Q: What does r²SCAN give for Ca2Sc3Sn4 (P21/c)?
A: The DOS(E_F) is 0.27 per eV per atom.

Task: estimate the r²SCAN result for Ti8C3N3S2 (P-3m1).
Answer: DOS(E_F) 0.29 per eV per atom

Task: estimate the r²SCAN result for MnNiSi2 (Cm).
Answer: DOS(E_F) 0.12 per eV per atom

Q: What does r²SCAN give for LaCu4Zn2 (I4/mmm)?
A: The DOS(E_F) is 0.40 per eV per atom.